First-principles data

Calculations on a (110)-oriented slab of SrCa4Mg (thickness ≈ 8 Å, indices referred to the ordered cell, La substituted for the outermost Ca) with HSE06 hybrid DFT yield a density of electronic states g(E) within roughly 0.2 eV on either side of the Fermi level of 1.032 states/eV per atom.